HISS+SOC gives a (010) slab of Tl2Cu2HfSe4 in #12 (5.8 Å film) an ionization energy of 5.20 eV. HSE06@PBE gives a sheet of Sn4Se3S5 (remark: doubtful) an ionization energy of 6.75 eV. r²SCAN predicts that a (10-10) slab of Rb2CdSnCl6 in #148 (4.4 Å film) has an ionization energy of 6.55 eV. MS1 gives a two-dimensional crystal of WMoSSe3 in #10 (2 layers) an ionization energy of 5.53 eV. r²SCAN predicts that a (111) slab of vacancy-ordered double perovskite Cs2SnBr6 (6.2 Å film) has an ionization energy of 6.59 eV. HSE predicts that a (010) slab of In4AlN5 in #8 (3.4 Å film) (remark: doubtful: the cells may differ in a second way, such as a distortion that only some of them made, so their differences needn't come from the stated change) has an ionization energy of 5.63 eV. r2SCAN+D3(BJ) gives a two-dimensional crystal of In2S3 in #36 (2 layers) an ionization energy of 6.91 eV. GGA-PBEsol gives a (010) slab of AcBr2I in #63 (12.2 Å film) an ionization energy of 6.39 eV.